Within r²SCAN+D3(BJ), the (0001) face of Ca₃Sn intermetallic (#194) (film 11.1 angstroms in thickness) is found to have a work function of 3.09 eV. ZnHg4S2Se3 (F222) was studied in Stillinger-Weber (force field), where its cell volume per atom equals 25.6 Å^3/atom. Within rVV10, Sb at the Ti position (SbTi) in W₂TiMoTe₈ (tungsten titanium molybdenum telluride) (#25) (1 of 4 replaced) is found to have a substitution energy of 2.92 eV. The (101) face of Ca₅Mg₄Y intermetallic (#123) (film 15.2 angstroms in thickness) was studied in optB88-vdW, where its mean density of states in a window of roughly ±0.2 eV centred on EF equals 1.171 states/eV per atom. Ta at the Zr position (TaZr) in ZrNbO₄F (#17) (1 of 4 replaced) was studied in HSE06, where its theoretical max. energy gap near EF equals 4.373 eV and its theoretical energy gap between occupied and unoccupied states equals 0.000 eV. Within PET-MAD-S 1.6 (machine-learned potential), SrMg₆La₅ intermetallic (#71) is found to have a formation energy per atom of -0.11 eV per atom. Within PBEsol, TaNbN (P-3m1) is found to have an elastic stiffness coefficient c33 of 444.0 GPa, an elastic stiffness coefficient c44 of 115.4 GPa, a ν (Hill average) of 0.296, a polycrystalline longitudinal sound velocity of 6.061 km/s, an isotropic aggregate VS of 3.262 km/s and a θD from the mean sound velocity of 457.5 K. A neutral H interstitial in CuPbAsS3 (Pmn21) (24-atom cell) was studied in LDA (remark: doubtful: a missing or small moment may come from starting with too little spin, or none), where its total spin moment ms of the cell equals 0.000 Bohr magnetons and its largest single-site spin moment (m_max) equals 0.000 Bohr magnetons. Within r²SCAN, Y3PdAl5 (P-62m) is found to have a formation energy per atom of -0.73 eV per atom. The (100) face of MgZrSb (magnesium zirconium antimonide) (#129) (film 10.8 angstroms in thickness) was studied in HSE12+SOC, where its work function equals 4.01 eV. Experiment gives bulk Si (Fd-3m) a smallest direct gap of 3.45 eV (low temperature). Within HISS, the (001) surface of Si (P21/m) (15.7 Å film, hydrogen-capped) is found to have a theoretical lowest direct bandgap of 1.173 eV. Within PBEsol, a neutral O interstitial in Sr3GeSe4 (Pmn21) (32-atom cell) is found to have a theoretical max. energy gap near EF of 1.450 eV and a theoretical energy gap between occupied and unoccupied states of 1.450 eV. Within r²SCAN+D3(BJ), S at the As position (SAs) (site 1 of 4) in Ga₂Al₂B₃As₇ (#119) (with 7.14% sulfur) is found to have a total spin moment ms of the cell of 0.962 Bohr magnetons and a largest single-site spin moment (m_max) of 0.339 Bohr magnetons. Au at the Pt position (AuPt) in Ca₂Pt₃Sn intermetallic (#166) (1 of 12 replaced) was studied in PBEsol, where its substitution energy equals 0.55 eV. The neutral Ni vacancy (VNi) (site 3 of 3) in PtNi₅Al₆ intermetallic (#47) (simulation box of 24 atoms) was studied in HSE06, where its mean density of states in a window of roughly ±0.4 eV centred on EF equals 0.286 states/eV per atom. Mo₄WAl intermetallic (#12) was studied in r²SCAN, where its mean density of states in a window of roughly ±0.4 eV centred on EF equals 0.543 states/eV per atom.